DFT results

When the TiSi2(111) surface reaction SiH3CH3* → SiH2CH3* + H* (C54 structure, Si-terminated slab, 15.4 at./nm² of preadsorbed F) (1.36 nm² surface supercell) is calculated with rev-vdW-DF2 (remark: this method missed its lab check on clean surfaces' barriers; the layer has a lower arrangement that the search missed; the surface itself rearranges; counts from the reactant's rearranged layer; the top may be too high, as its layer is in a higher form than the reactant's; may include a further rebuilding of the surface; it binds differently on the clean surface; the clean surface's value is doubtful), the transition-state destabilisation relative to the clean surface, both energies referenced to the gas (positive = less stable) is 2.15 eV. When the reaction CH3OH* → CH3* + OH* on Ru(0001) precovered with 1.3 hfac per nm² (1.59 nm² cell, hfac: hexafluoroacetylacetonate) is calculated with rev-vdW-DF2 (remark: this method missed its lab check on clean surfaces' barriers; the barrier may be too high, as the path starts above the reactants' lowest state; the clean surface's cell may differ in width), the transition-state destabilisation relative to the clean surface, both energies referenced to the gas (positive = less stable) is -0.02 eV. We ran optB88-vdW//rev-vdW-DF2 on WOCl4(ads) → WOCl3(ads) + Cl(ads) on WSi2(112) (tetragonal, Si termination, I precoverage 5.6 nm⁻²) (1.24 nm² surface supercell) (remark: the same calculation in rev-vdW-DF2 missed its lab check on clean surfaces' barriers; the layer has a lower arrangement that the search missed; the barrier may be too high, as the path starts above the reactants' lowest state; the saddle has no imaginary mode on a rigid slab; the surface itself rearranges; the layer rearranges into a higher form than its reference, and a lower one may exist; may include a further rebuilding of the surface; it binds differently on the clean surface; the clean surface's value is doubtful) and found that its transition-state destabilisation relative to the clean surface, both energies referenced to the gas (positive = less stable) is 2.06 eV. We ran rev-vdW-DF2 on the reaction HCl* → Cl* + H* on Si-terminated PtSi(011) (axes b < a < c) precovered with 7.6 Pt per nm² (1.58 nm² cell) (remark: this method missed its lab check on clean surfaces' barriers; the layer has a lower arrangement that the search missed; the saddle has no imaginary mode on a rigid slab; it binds differently on the clean surface) and found that its transition-state destabilisation relative to the clean surface, both energies referenced to the gas (positive = less stable) is -0.20 eV. We ran r²SCAN+rVV10//rev-vdW-DF2 on the reaction Rh(CH2CHCHCH2)(Cp)* → Rh(CH2CHCHCH)(Cp)* + H* on Rh(111) precovered with 5.7 NH per nm² (1.57 nm² cell) (remark: the same calculation in rev-vdW-DF2 missed its lab check on clean surfaces' barriers; the slab's lower magnetic state isn't used; it binds differently on the clean surface) and found that its transition-state destabilisation relative to the clean surface, both energies referenced to the gas (positive = less stable) is 2.09 eV. We ran r²SCAN+rVV10//rev-vdW-DF2 on the reaction AlH3(N(CH3)3)* → AlH2(N(CH3)3)* + H* on Al/Ni-terminated NiAl(110) precovered with 3.0 (EtCp) per nm² (1.64 nm² cell) (remark: the same calculation in rev-vdW-DF2 missed its lab check on clean surfaces' barriers; the clean surface's cell may differ in width) and found that its transition-state destabilisation relative to the clean surface, both energies referenced to the gas (positive = less stable) is 1.00 eV. We ran r²SCAN+rVV10//rev-vdW-DF2 on the reaction Ir(Me-amd)(CO)2* + O* → Ir(CH3NC(CH3)NCH2)(CO)2* + OH* on Ir(111) precovered with 7.4 O per nm² (1.61 nm² cell, Me-amd: N,N'-dimethylacetamidinate) (remark: the same calculation in rev-vdW-DF2 missed its lab check on clean surfaces' barriers; the clean surface's cell may differ in width) and found that its transition-state destabilisation relative to the clean surface, both energies referenced to the gas (positive = less stable) is 1.53 eV. When the decomposition Mo((CH3)3CN)2(N(CH3)2)2(a) → Mo((CH3)3CN)2(CH3NCH2)(N(CH3)2)(a) + H(a) on pre-covered Mo(110), 4.6 CN nm⁻² (1.75 nm² surface supercell) is calculated with r²SCAN+rVV10//rev-vdW-DF2 (remark: the same calculation in rev-vdW-DF2 missed its lab check on clean surfaces' barriers; the surface itself rearranges; the layer rearranges into a higher form than its reference, and a lower one may exist; the clean surface's cell may differ in width), the transition-state destabilisation relative to the clean surface, both energies referenced to the gas (positive = less stable) is 2.85 eV. When the reaction Ni(CH2CHCH2)(Cp)* → Ni(Cp)* + CH2CHCH2* on Ni/Si-terminated NiSi(111) precovered with 1.7 CH2CHCH2 per nm² (1.16 nm² surface supercell) is calculated with r²SCAN+rVV10//rev-vdW-DF2 (remark: the same calculation in rev-vdW-DF2 missed its lab check on clean surfaces' barriers; only an estimate, as no saddle converged; it binds differently on the clean surface), the transition-state destabilisation relative to the clean surface, both energies referenced to the gas (positive = less stable) is 0.09 eV. We ran rev-vdW-DF2 on Si2Cl6(ads) → SiCl2SiCl3(ads) + Cl(ads) on MoSi2(112) (tetragonal, Si termination, F precoverage 12.1 nm⁻²) (1.24 nm² surface supercell) (remark: this method missed its lab check on clean surfaces' barriers; the surface itself rearranges; the layer rearranges into a higher form than its reference, and a lower one may exist; may include a further rebuilding of the surface; the clean surface's value is doubtful; it binds differently on the clean surface) and found that its transition-state destabilisation relative to the clean surface, both energies referenced to the gas (positive = less stable) is 4.36 eV. When the reaction Co(CH2CHCH2)(CO)3* → Co(CH2CHCH)(CO)3* + H* on Si-terminated CoSi2(111) precovered with 8.1 Cl per nm² (1.49 nm² cell) is calculated with rev-vdW-DF2 (remark: this method missed its lab check on clean surfaces' barriers; the barrier may be too high, as the path starts above the reactants' lowest state; the layer rearranges into a higher form than its reference, and a lower one may exist; it binds differently on the clean surface), the transition-state destabilisation relative to the clean surface, both energies referenced to the gas (positive = less stable) is 2.17 eV. We ran optB88-vdW//rev-vdW-DF2 on the reaction Cu(dmap)2* → Cu(CH3N(CH3)CH2CH(CH2)O)(dmap)* + H* on Al-terminated θ-CuAl2(001) precovered with 15.9 Al per nm² (1.83 nm² cell, dmap: 1-dimethylamino-2-propoxide) (remark: the same calculation in rev-vdW-DF2 missed its lab check on clean surfaces' barriers; the surface itself rearranges; the clean surface was searched harder than the layer; only an estimate, as no saddle converged; it binds differently on the clean surface) and found that its transition-state destabilisation relative to the clean surface, both energies referenced to the gas (positive = less stable) is 0.81 eV.